First-principles data

With r2SCAN+U, we obtain for FeAuF6 (space group No. 148) an average spin moment per Fe atom including induced moments of 5 μB and an average spin moment per Au atom including induced moments of 2 μB.
With r²SCAN, we obtain for EuScSi2O7 (space group No. 5) an effective mass of electrons at an angle of 26° to [101] of 7.9 mₑ and a m_e*[010] of 11 mₑ.
With r2SCAN+U, we obtain for Cr2O2(PO4)(P2O7) (space group No. 14) a formation energy of -2.02 eV per atom.
Calculations on C16H24N6O6S2 (space group No. 2) with r2SCAN+rVV10 yield an occupation n_2p per C atom of 2.8, a barycentre of the filled part of the C 2p band referenced to the valence band edge E_v of -4.34 eV, an occupation n_1s per H atom of 0.6, a barycentre of the filled part of the H 1s band referenced to the valence band edge E_v of -6.22 eV, an occupation n_2p per O atom of 4.9 and a barycentre of the filled part of the O 2p band referenced to the valence band edge E_v of -3.04 eV.